Calculated properties

PdNi₃Au₃In₃ [No. 156]; AM05 (remark: doubtful: it includes the strain energy of another functional's geometry); ΔEf: -0.04 eV/atom
Ag₃AsO₃ [No. 161]; MACE-MPA-0+D3(BJ) (machine-learned potential); average volume per atom: 13.9 Å3/atom
Au5Cu4Ge2Sb [P3m1]; PBEsol; density of electronic states g(E) within roughly 0.4 eV on either side of the Fermi level: 0.355 states/eV per atom
Ta₇Ru [No. 229]; r²SCAN; isotropic Poisson ratio (VRH): 0.391; polycrystalline longitudinal elastic wave velocity vl: 4.153 km/s; polycrystalline shear wave velocity: 1.757 km/s; elastic Debye temperature θD: 228.4 K
NaNi₂In₂ [No. 12]; PBEsol; calculated density: 6.305 g/cm³; mean NN distance: 2.556 angstrom; cell length a: 10.58 angstrom; cell length b: 3.900 angstrom; c-axis length: 4.836 angstrom; angle β between the conventional lattice vectors a and c: 102.3 deg
CdSbAs [No. 156]; LDA; minimum optical phonon frequency ω_min at the Γ point (imaginary modes negative): 94.64 1/cm
La₂TiN₂Se₂ [No. 139]; LDA (remark: doubtful: it includes the strain energy of another functional's geometry); ΔEf: -1.96 eV/atom
MgCo₆GaC₂ [No. 225]; LDA; net magnetic moment μ: 0.00 Bohr magnetons per atom
TePCl [P3m1]; PBEsol+D3; average volume per atom: 23.6 Å3/atom
CoNi₂Li [No. 123], on the lattice of CoNi2Zn; PBEsol+SOC; net magnetic moment μ: 0.65 Bohr magnetons per atom
CSe₂ [No. 60]; rVV10 (remark: doubtful); mh* (harmonic average over directions): 0.661 mₑ
As₂S₃ [No. 2], +1% uniaxial strain along [010]; HSE06+D3; calculated lowest direct bandgap: 3.093 eV; E_strain: 0.128 meV/atom; uniaxial stress σ (positive in tension): 0.179 GPa [experiment: unstrained As2S3 (phase not stated): smallest direct gap = 2.9 eV (single crystal, 10 K, strong direct-transition edge, optical absorption)]
V₆PdGa [No. 200]; TM (remark: doubtful: the cell isn't fully relaxed); average volume per atom: 13.5 Å3/atom
Sr₃MgFe₂O₉ [No. 164], -1.5% biaxial strain in the (0001) plane; vdW-DF-C09; maximum atom-resolved spin moment: 2.146 Bohr magnetons
C6H6N2O4S [Cc], +0.75% shear strain between [001] and [010]; r²SCAN+D3(BJ) (remark: doubtful); effective mass of electrons: 5.44 mₑ
Li₅NCl₂ [No. 71]; TASK (remark: doubtful); mh* (harmonic average over directions): 5.108 mₑ
Ba2PbGe2O7 [I4/mmm], at 10 GPa; HSE06; calculated lowest direct bandgap: 3.747 eV
HfFeCo₄ [No. 216]; SCAN+rVV10; calculated energy band gap: 0.00 eV
MgCd₂Hg₂Te₅ [No. 119], +2% uniaxial strain along [001]; r²SCAN; E_strain: 0.965 meV/atom; uniaxial stress σ (positive in tension): 0.471 GPa
Ni3PtCu4 [P2/m]; optPBE-vdW; net magnetic moment μ: 0.03 Bohr magnetons per atom
LiKPb₂Cl₆ [No. 146]; MS1; effective mass of electrons: 0.91 mₑ
Mg2La3AlO8 [Amm2]; LAK; effective mass of electrons: 0.69 mₑ
ZnS [No. 186], +2.25% uniaxial strain along [1-100], other dimensions held; HSE06; calculated lowest direct bandgap: 3.248 eV [experiment: unstrained ZnS (zincblende, F-43m): band gap = 3.8 eV (direct)]
CoPd5Ni6 [Pmm2]; vdW-DF2; density of electronic states g(E) within roughly 0.4 eV on either side of the Fermi level: 1.584 states/eV per atom; spin polarisation near the Fermi level: -54.50 %; maximum atom-resolved spin moment: 1.781 Bohr magnetons